Computed values

formula & case & method & remark & lowest-formation-energy charge state across the whole amorphous In3GaZn2O8 band gap [e] \\
\hline
near-interfacial H_i defect in an a-Al2O3/a-In3GaZn2O8 stack & on the a-In3GaZn2O8 side, 2.5 Å from interface 1, bonds to O: 1 at charge +1, 1 at charge -1 & TASK & one site in one model; shallow levels aren't counted & 1 \\